2×2 Ga adatom structure of clean GaN(000-1), reaction GaCl3(g) → GaCl2* + Cl* (dissociative adsorption; GaCl2 goes to the N rest atom and Cl to the Ga adatom) at an adatom and the nearest rest atom (bare Ga and bare N), surface cell area 1.05 nm² by rev-vdW-DF2//r2SCAN+rVV10 (remark: not checked against measurements) → E_ads of the unreacted molecule (negative = bound) -3.91 eV, reaction energy relative to the separated reactants -3.95 eV
the reaction Mo((CH3)3CN)2(N(CH3)2)(NH3)* → Mo((CH3)3CN)2(N(CH3)2)* + NH3* on Mo/N-terminated β-Mo2N(001) by RPBE//rev-vdW-DF2 (remark: this method puts whole depositions too far uphill; the program warned about an electronic state) → energy of reaction with all species adsorbed separately -0.83 eV